{"compound": "amorphous indium-zinc oxide (1:5 In:Zn)", "system": "O atom (bonded to 1 In and 3 Zn; 3.42 Å from the defect) at interstitial H (charge +1; as a hydroxyl; nearest metals Zn at 2.3 Å, Zn at 2.4 Å, Zn at 2.5 Å, Zn at 2.5 Å and Zn at 2.8 Å)", "method": "r2SCAN meta-GGA", "remark": "not checked against measurements; a learned potential made the glass; without the cell's charged background, about 0.2 eV higher per unit of positive charge; with the core hole its sign may differ", "initial-state O 1s binding-energy shift (relative to its element's mean in the defect-free film) [eV]": 0.05, "initial-state O 1s binding-energy shift (relative to the same atom without the defect) [eV]": 0.09}
{"compound": "SiO2 on Si0.5Ge0.5(001) strained to Si", "system": "Si dangling bond (backed by two Si and one Ge, a model of the Pb1 centre) near the interface, 1.0 Å into the Si0.5Ge0.5 from interface 1, total charge 0, reaction: Si• + HCl → Si-Cl + H", "method": "r2SCAN meta-GGA", "remark": "one path at one site in one model; a route with other bond changes is lower; not checked against measurements", "energy of the transition state relative to the neutral dangling bond alone and HCl in the gas [eV]": 1.59}
{"compound": "O dangling bond (backed by one Si) with added OH near the interface of SiO2 on Si(001) (model 2)", "system": "distance from interface 2 into the amorphous SiO2: 3.8 Å", "method": "HSE06 hybrid DFT", "remark": "one site in one model; shallow levels aren't counted; a lower structure may be missing", "stable charge across the gap of Si [e]": 0.00}
{"compound": "Nb_3 supported on hydroxylated α-Al2O3 (0001) with 15.3 bridging OH/nm²", "system": "no reaction with the surface", "method": "DFT (PBEsol)", "remark": "the same calculation in r2SCAN+rVV10 missed its lab check; may include a change of the surface itself; rests on an intact structure that is metastable against reacting with the surface", "energy of the heaped or upright form less the flat-lying form [eV]": -0.25}
{"compound": "HfO2/SiO2 on (001) Si0.5Ge0.5 coherently strained to silicon", "system": "O atom (bonded to 2 Si at 1.61 to 1.65 Å with an angle of 148°; 2.2 Å from the defect's centre; 1.1 Å into the amorphous SiO2 from the Si0.5Ge0.5/SiO2 interface at the channel's upper face) at an O vacancy (charge 0; 0.1 Å into the amorphous SiO2 from the Si0.5Ge0.5/SiO2 interface at the channel's upper face) in a stack", "method": "PBEsol ΔSCF on HSE06 geometries", "remark": "atoms' shifts narrowly missed their lab check; one small model of the interface; the alloy is an ordered stand-in", "core-level O 1s binding-energy shift (relative to the mean line inside the amorphous SiO2 on the channel's upper face without the defect) [eV]": -0.65, "initial-state part of the O 1s shift (relative to the mean line inside the amorphous SiO2 on the channel's upper face without the defect) [eV]": 0.03, "final-state (screening) part of the O 1s shift (relative to the mean line inside the amorphous SiO2 on the channel's upper face without the defect) [eV]": -0.68}
{"compound": "restructured clean m-HfO2(001) after adsorption of 11.4 HBr molecules per nm²", "system": "1.05 nm² surface cell", "method": "rev-vdW-DF2//r2SCAN+rVV10", "remark": "a rebuilt layer, which a real surface needn't reach", "shift of the vacuum level from the unmodified surface (against the potential deep in the slab) [eV]": 0.28}
{"compound": "In substituting for Si near the interface between Si3N4 and Si(001)", "system": "at a depth of 3.9 Å in the Si from interface 1", "method": "HISS", "remark": "one site in one model; the same calculation in HSE06 missed its lab check", "transition level above valence band of Si (+1/-1) [eV]": 0.46}
{"compound": "HfF4(-111)", "system": "reaction Hf* + 4 F* + 3 H2(g) → Hf vacancy + HfH3F(g) + 3 HF(g) at a top Hf atom (originally bonded to 6 F), 1.78 nm² cell", "method": "HSE06-D3(BJ)//r2SCAN+rVV10", "remark": "r2SCAN+rVV10 missed its lab check on which materials etch", "overall reaction energy per atom removed [eV]": 9.18}
{"compound": "adsorbate-free GaSb(110)", "system": "reaction SbH3(g) → SbH2* + H* (dissociative adsorption; SbH2 goes to the Ga atom and H to the Sb atom) at two bonded surface atoms (bare Ga and bare Sb), 1.58 nm² surface cell", "method": "transition-state theory on r2SCAN+rVV10", "remark": "this method missed its lab check on barriers", "log10 of the rate of crossing the barrier in s⁻¹ (from the gas at 1 Torr, per free site, 400 °C)": 0.9, "log10 of the rate of crossing the barrier in s⁻¹ (from the gas at 1 Torr, per free site, 550 °C)": 1.2, "log10 of the rate of crossing the barrier in s⁻¹ (from the gas at 1 Torr, per free site, 700 °C)": 1.5, "log10 of the rate constant of crossing the barrier in s⁻¹ (from the adsorbed state, 400 °C)": 7.0, "log10 of the rate constant of crossing the barrier in s⁻¹ (from the adsorbed state, 550 °C)": 8.1, "log10 of the rate constant of crossing the barrier in s⁻¹ (from the adsorbed state, 700 °C)": 8.8}
{"compound": "adsorbate-free AlN(10-10)", "system": "reaction ZnEt2 → ZnEt* + Et* (dissociative adsorption), 0.93 nm² surface cell", "method": "r2SCAN+rVV10", "length of the new Zn-N bond in the product [Å]": 1.87, "length of the new C-Al bond in the product [Å]": 2.01}
{"compound": "amorphous In-Ga oxide (In:Ga = 1:1)", "system": "O atom (bonded to 1 In and 2 Ga; 2.58 Å from the defect) at an O vacancy holding two H (charge +2; as one H on metal and a hydroxyl; the missing O was bonded to 3 Ga; nearest metals Ga at 1.9 Å, Ga at 2.0 Å, Ga at 2.4 Å, In at 3.3 Å and Ga at 3.3 Å)", "method": "LAK on r2SCAN geometries", "remark": "such values missed their lab check; a learned potential made the glass", "quadrupole coupling C_Q of ¹⁷O [MHz]": 5.54}
{"compound": "HfZrO4", "space_group": "Pc, no. 7", "system": "W-H pair (W_{Hf}–H_{i}), total magnetization (μB): 0 for q = +3, 1 for q = +2", "method": "r2SCAN meta-GGA", "remark": "the pair isn't bound at some charges; from an extrapolated curve; such barriers missed their lab check, and real ones can be far lower", "classical capture barrier from the configuration-coordinate curves (electron capture at charge +3) [eV]": 0.60}